At the r2SCAN level, MgNbO3 in P-3c1, no. 165 shows a volume of 11 Å³ per atom.
At the derived from HSE06, and from the study of doping limits (r2SCAN+rVV10, against HSE06's band edges) level, K2TeSe2 in Cmc21, no. 36 shows a span between the two doping limits of 1.73 eV.
At the derived from HSE06, and from the study of self-trapping (r2SCAN, with the carrier's self-interaction removed), with any spin-orbit correction level, RbNaLiTlF6 in P21/c, no. 14 shows a calculated band gap, with any spin-orbit shift, less the depth of the self-trapped electron's level of 2.11 eV.
According to r2SCAN, La4Y8Ni8Cu4Si20SeS3 in Pmm2, no. 25 has a volume of 17 Å³ per atom.
According to HSE06, SrLaYO4 in Pnma has a calculated band gap of 4.8 eV.
According to r2SCAN+rVV10, Pb17BiTi6O36 in P1 has a volume of 16 Å³ per atom.
At the r2SCAN+rVV10 level, Ni2SnSb in Pmma, no. 51 shows a magnetic moment of 0.0 μB per atom.
According to r2SCAN+D4, Hf2C in R-3m, no. 166 has a bulk modulus of 143 GPa.
According to r2SCAN, K7SrAl8O15N in P-1, no. 2 has a hole self-trapping energy of 0.97 eV and a depth of the self-trapped hole's level of 2.07 eV.
At the r2SCAN level, Y2CdGa3Ge in P-3m1 shows a calculated band gap of 0.0 eV.
At the r2SCAN level, VRe3N2 in P-6m2, no. 187 shows a bulk modulus of 398 GPa.
At the HSE06 level, NaMg2Mo2O8(OH)·H2O in Cm, no. 8 shows a volume of 11 Å³ per atom.
According to r2SCAN, initial state alone, PtSiS in Pca21, no. 29 (element: Si) has a mean initial-state estimate of the Si 2p3/2 binding energy of 98.94 eV and a range of the initial-state estimates of Si 2p3/2 over the sites of 0.00 eV.
At the r2SCAN+rVV10 level, a silver interstitial defect in Na3VSe4 in P-421c, no. 114 (remark: may include the filling of a band) shows a binding energy of one added Ag atom of -0.96 eV.
At the HSE06 level, Cd3Zn7Al4Se15 in P1, no. 1 shows a calculated least direct gap of 2.77 eV.
At the rev-vdW-DF2 level, Y2CI in P-3m1, no. 164 shows a density of 5.23 g/cm³.
At the r2SCAN level, La2Ni2Ir in Cmce, no. 64 shows a magnetic moment of 0.0 μB per atom.
According to HSE06, Tb3BiO6 in Ia-3, no. 206 (remark: 4f levels left out) has a calculated least direct gap of 3.51 eV and a calculated band gap with spin-orbit coupling of 3.29 eV.
According to r2SCAN+rVV10, Cs3GeTe3 in C2/c has a shear modulus of 8 GPa and a Young's modulus of 21 GPa.
At the r2SCAN+U level, VSiO4 in Cmcm, no. 63 shows a formation energy of -2.7 eV per atom.
At the r2SCAN level, a (013)-oriented TiAl2 surface in Immm, no. 71 shows a work function of 4.2 eV.
At the r2SCAN+U level, MnV3O7 in Pnma, no. 62 shows a formation energy of -2.4 eV per atom.
According to HSE06, ordered Cd0.375Zn0.625O in Pmc21, no. 26 has a magnetic moment of 0.0 μB per atom.
At the r2SCAN+rVV10 level, CsRbSn2I4Br2 in P21 shows a shear modulus of 7 GPa and a Young's modulus of 18 GPa.